r²SCAN on HSE06 geometries run on m-HfO₂, Li interstitial adjacent to a La-on-Hf substitution, charge +1, spin 1/2, about C1 symmetry, nucleus: La with 7 O at 2.23 to 2.47 Å, part of the defect, 4.44 Å from the atom with the most spin (remark: the isotropic part lacks core polarization) finished: isotropic part of the ¹³⁹La hyperfine tensor = 75.3 MHz, anisotropic HF constant b of ¹³⁹La (defined by A∥ = a + 2b) = 23.6 MHz
PBEsol on HSE06 geometries run on hexagonal La2O3 (P-3m1), Ge on La's site next to interstitial H, charge +1, spin 1/2, about Cs symmetry, nucleus: La with 7 O at 2.34 to 2.68 Å, 3.46 Å from the atom with the most spin, mean of 2 alike (remark: this charge is never the stable one; the isotropic part lacks core polarization) finished: isotropic part of the ¹³⁹La hyperfine tensor = 22.4 MHz, anisotropic HF constant b of ¹³⁹La (defined by A∥ = a + 2b) = 0.98 MHz